HfO₂(1̄11) (monoclinic, clean surface), Cl atom (in C2H6ClSi; bonded to Si, and to Hf of the surface) of reacted SiMe2Cl2 (split into C2H6ClSi (on Hf and O) and Cl (on Hf)), coverage 0.76 per nm² by HSE06 ΔSCF on r2SCAN+rVV10 geometries (remark: its lab check passed, but had no case like this; other products may be lower) => E_B(Cl 2p3/2) (adsorbate-free surface E_vac = 0, calibrated to one experimental line) 205.26 eV
hydroxylated alpha-phase Al₂O₃ (0001) with 15.3 × 10¹⁴ bridging OH groups per cm², Cl atom (bonded to W; accepting 2 H bonds from O; one of 3 alike) of intact adsorbed WOCl4, coverage 0.73 per nm² by r2SCAN ΔSCF on r2SCAN+rVV10 geometries (remark: its lab check passed, but had no case like this; a bond of the surface opens; less sure, as electrons probably drifted into a level that the hole pulls down) => E_B(Cl 2p3/2) (adsorbate-free surface E_vac = 0, calibrated to one experimental line) 203.40 eV